compound & system & functional & remark & migration barrier in the easiest direction minus the bulk's [eV] & migration barrier in the easiest direction minus the bulk's, plus the segregation energy [eV] \\
\hline
diffusion of the pair of substitutional Si and a vacancy on Ta sites along the (10-13) twin boundary in WC-type TaN & - & r2SCAN & not checked against measurements; not relaxed in its magnetic state & -1.25 & -4.62 \\
diffusion of the interstitial B along the Σ11 (113)[1-10] symmetric tilt grain boundary in fluorite CoSi2 & - & PBEsol & not checked against measurements; a path might leave an antisite behind; the defect's lowest form includes an antisite, and might come apart; some host atoms leave their sites in the lowest form & -0.87 & -0.83 \\
diffusion of the interstitial H along the Σ13 (510)[001] symmetric tilt grain boundary in diamond-cubic Si & charge 0 & PBEsol & not checked against measurements; a filled level lies in the conduction band, so the defect's own charge may not be the cell's & 0.15 & -0.40 \\